Computed values

Si-H-terminated α-cristobalite SiO₂(101) (4.9 groups/nm²), reaction Si-H* + Ru(PhEt)(Et-chd) → Si-Ru(Et-chd)(PhEt·H)* (Ru(PhEt)(Et-chd) = (1-ethyl-1,4-cyclohexadiene)(ethylbenzene)ruthenium), 1.63 nm² of surface per supercell by HSE06-D3(BJ)//r2SCAN+rVV10 (remark: r2SCAN+rVV10 missed its lab check on barriers; a lower path may exist) -> energy barrier with respect to the adsorbed state 1.53 eV, transition-state energy relative to the separated reactants 0.70 eV, largest on-path barrier, referenced to a local minimum along the path 1.69 eV
TiN(100) (clean surface), reaction Ru(tmm)(CO)3 → Ru(tmm)(CO)2* + CO* (Ru(tmm)(CO)3 = tricarbonyl(trimethylenemethane)ruthenium) at a full inhibitor layer of butanoic acid (bound by nPrCOOH → C4H7O2* + ½ H2; 5.6 per nm²), less one molecule per cell,, 1.78 nm² of surface per supercell by rev-vdW-DF2//r2SCAN+rVV10 (remark: not checked against measurements; its electronic state is in doubt) -> ΔE, separated reactants → adsorbed products 0.72 eV
wurtzite CoO(0001) with 5.7 bridging OH per nm² (a model of cobalt's native oxide), reaction HfCl4 → HfCl3* + Cl* at a full inhibitor layer of butylphosphonic acid (bound by BuPO3H2 → PC4H10O3* + H*; 2.8 per nm²), 1.40 nm² cell by rev-vdW-DF2//r2SCAN+rVV10 (remark: not checked against measurements; a higher saddle may lie on the way; from a constrained structure, not a true saddle; this method nearly closes the oxide's gap) -> transition-state energy relative to the separated reactants -0.82 eV, energy barrier with respect to the adsorbed state 0.49 eV, TS energy on the inhibited surface relative to that on the uninhibited surface, each at its best site 1.52 eV
(0001) facet of hexagonal La₂O₃ bearing 10.0 hydroxyl (OH) groups per square nanometer, reaction [C6H5N]H* + Hf(NMe2)4 → [C6H5N]Hf(NMe2)3* + HNMe2 (Hf(NMe2)4 = tetrakis(dimethylamido)hafnium) at a full inhibitor layer of aniline (bound by aniline + OH* → C6H6N* + H2O; 3.3 per nm²), 1.20 nm² of surface per supercell by r2SCAN+rVV10 (remark: not checked against measurements; other bonds change too; the slab has a lower form; the surface has many forms, and lower ones may exist) -> ΔE, separated reactants → adsorbed products 0.81 eV, ΔE_rxn (separated reactants → separated products) 0.56 eV
unpassivated a-HfO₂ slab without adsorbates, HfCl4 adsorbed on a full inhibitor layer of aniline (bound by aniline → C6H6N* + H*; 1.7 per nm²), less one molecule per cell,, 1.19 nm² of surface per supercell by transition-state theory on rev-vdW-DF2//r2SCAN+rVV10 (remark: not checked against measurements; one patch of a glass that a learned potential made; the reference layer relaxed to a lower form; with estimated vibrations) -> Arrhenius activation energy of molecular desorption at 250 °C 2.45 eV, common logarithm of k_des in s⁻¹ for the molecularly adsorbed species leaving intact at 150 °C -12.1, common logarithm of k_des in s⁻¹ for the molecularly adsorbed species leaving intact at 250 °C -6.5, common logarithm of k_des in s⁻¹ for the molecularly adsorbed species leaving intact at 350 °C -2.7
uncovered t-W₂N(001), β-Mo₂N prototype, reaction Ru(EtCp)2 → C14H17Ru* + H* (by C-H scission, on the surface's metal atoms; Ru(EtCp)2 = bis(ethylcyclopentadienyl)ruthenium), lateral cell area 1.46 nm², under 10 Pa of gas by transition-state theory on r2SCAN+rVV10 (remark: this method missed its lab check on sticking probabilities; crowded by its periodic images; the slab has a lower form) -> log10 of the reaction probability per surface collision at 250 °C 0.0
amorphous Al₂O₃ with 7.2×10¹⁴ OH/cm², reaction O-H* + WOCl4 → O-WOCl3* + HCl at a full inhibitor layer of (dimethylamino)trimethylsilane (bound by SiMe3(NMe2) + H* → SiC3H9* + C2H7N; 2.7 per nm²), lateral cell area 1.11 nm², under 10 Pa of gas by transition-state theory on HSE06-D3(BJ)//r2SCAN+rVV10 (remark: not checked against measurements; one patch of a glass that a learned potential made; the slab has a lower form; with estimated vibrations) -> k_B T² d ln k/dT for the reaction from the adsorbed state at 400 °C 1.27 eV, log10 k_fwd (k_fwd in s⁻¹, adsorbed reactant) at 400 °C 2.5, log10 of the rate constant of the reverse reaction in s⁻¹ at 400 °C 9.8, log10 of the reaction probability per surface collision at 400 °C -8.7
Si(100)-(2×1), with one H on each dimer atom, carrying the product of MoOF4 → MoOF4* (with new covalent bonds, with further changes of bonds), H2 adsorbed, lateral cell area 1.18 nm², under 10 Pa of gas by transition-state theory on HSE06-D3(BJ)//r2SCAN+rVV10 (remark: not checked against measurements; the precursor's own reaction is doubtful) -> log10 of the equilibrium site occupancy (fraction of sites) by the intact molecule at 250 °C, neglecting reactions -9.0
amorphous MoO₃ with 4.1 OH/nm² (model of the native oxide on Mo), reaction Ru(tmm)(CO)3 → Ru(tmm)(CO)2* + CO (Ru(tmm)(CO)3 = tricarbonyl(trimethylenemethane)ruthenium) at a full inhibitor layer of bis(dimethylamino)dimethylsilane (bound by SiMe2(NMe2)2 + H* → SiC4H12N* + C2H7N; 2.0 per nm²), 1.46 nm² of surface per supercell by HSE06-D3(BJ)//r2SCAN+rVV10 (remark: not checked against measurements; one patch of a glass that a learned potential made) -> ΔE, separated reactants → adsorbed products 1.26 eV, ΔE_rxn (separated reactants → separated products) 1.43 eV
bare Ru(0001) slab, bis(acetylacetonato)dicarbonylruthenium adsorbed on a full inhibitor layer of butanethiol (bound by BuSH → C4H9S* + ½ H2; 5.7 per nm²), 1.57 nm² of surface per supercell by rev-vdW-DF2//r2SCAN+rVV10 (remark: not checked against measurements) -> ΔE_ads for the molecularly adsorbed state (negative = stable) -0.52 eV
hydroxylated (0001) surface of wurtzite ZnO with 5.6 bridging OH groups per nm², reaction HfCp(NMe2)3 → Hf(C5H5)(NMe2)2* + NMe2* (HfCp(NMe2)3 = (cyclopentadienyl)tris(dimethylamido)hafnium), 1.08 nm² of surface per supercell by optB88-vdW//r2SCAN+rVV10 (remark: r2SCAN+rVV10 missed its lab check on barriers; the polar slab has an unscreened field; the saddle may be that of another motion) -> transition-state energy relative to the separated reactants -1.54 eV
bare Cu(111) slab, reaction Rh(acac)3 → C15H20O6Rh* + H* (by C-H scission; Rh(acac)3 = tris(acetylacetonato)rhodium), 1.48 nm² of surface per supercell by r2SCAN+rVV10 -> Bader net atomic charge of the reacting Cu at the saddle point 0.15 e, Bader net atomic charge of the reacting C at the saddle point -0.11 e, Bader net atomic charge of the reacting H at the saddle point -0.10 e
bare W(110) slab, reaction MoCl5 → MoCl4* + Cl* at a full inhibitor layer of octylphosphonic acid (bound by OctPO3H2 → PC8H18O3* + ½ H2; 5.4 per nm²), lateral cell area 1.48 nm², under 10 Pa of gas by transition-state theory on optB88-vdW//r2SCAN+rVV10 (remark: not checked against measurements; an inhibitor lifts off the surface, over an unknown barrier; each molecule is taken to wait as the bound ion; from a constrained structure, not a true saddle; includes a rearrangement of the surface; the adsorbed precursor is ionized, so this holds only at about one per cell; the inhibitors move aside, over an unknown barrier; the top may be a constrained point on the way into the layer; with estimated vibrations) -> k_B T² d ln k/dT for the reaction from the adsorbed state at 400 °C 2.41 eV, log10 k_fwd (k_fwd in s⁻¹, adsorbed reactant) at 400 °C -6.7
bare Co(0001) slab, reaction [C4H9O3P]H* + MoO2Cl2 → [C4H9O3P]MoOCl2(OH)* at a full inhibitor layer of butylphosphonic acid (bound by BuPO3H2 → PC4H10O3* + ½ H2; 5.4 per nm²), less one molecule per cell,, 1.47 nm² of surface per supercell by rev-vdW-DF2//r2SCAN+rVV10 (remark: not checked against measurements; the top may be a constrained point on the way into the layer) -> transition-state energy relative to the separated reactants 0.24 eV
pristine NiSi(010) in the Pnma setting, where b is the smallest lattice parameter, reaction Ru(EtCp)2 → Ru(EtCp)* + EtCp* (Ru(EtCp)2 = bis(ethylcyclopentadienyl)ruthenium), lateral cell area 1.13 nm², under 10 Pa of gas by transition-state theory on rev-vdW-DF2//r2SCAN+rVV10 (remark: this method missed its lab check on sticking probabilities; a higher saddle may lie on the way; crowded by its periodic images; the adsorbed molecule has a nearly broken bond; the slab has a lower form) -> log10(net TOF / s⁻¹) at 150 °C, without competing reactions 4.2, log10(net TOF / s⁻¹) at 250 °C, without competing reactions 4.1, log10(net TOF / s⁻¹) at 350 °C, without competing reactions 4.1, log10(net TOF / s⁻¹) at 450 °C, without competing reactions 4.1
bare Cu(111) versus dried amorphous SiO2, with strained, exposed Si and 1.4 free OH per nm², initial uptake of HfCl4 with no inhibitor, precursor partial pressure 10 Pa by transition-state theory on rev-vdW-DF2//r2SCAN+rVV10 (no better than guessing on published processes) (remark: this method missed its lab check on sticking probabilities; first steps on ideal surfaces, not a film's selectivity; one patch of a glass that a learned potential made; the limits are for a further step that takes 1 s or no time; the slab has a lower form; this approach missed its lab check on selectivity; uptake on dried SiO2 may be too high) -> lower limit of log10 of the uptake rate on Cu(111) over that on dried SiO2 (150 °C) -8.8, lower limit of log10 of the uptake rate on Cu(111) over that on dried SiO2 (250 °C) -10.1, lower limit of log10 of the uptake rate on Cu(111) over that on dried SiO2 (350 °C) -10.7, upper limit of log10 of the uptake rate on Cu(111) over that on dried SiO2 (150 °C) 0.0, upper limit of log10 of the uptake rate on Cu(111) over that on dried SiO2 (250 °C) 0.1, upper limit of log10 of the uptake rate on Cu(111) over that on dried SiO2 (350 °C) 0.3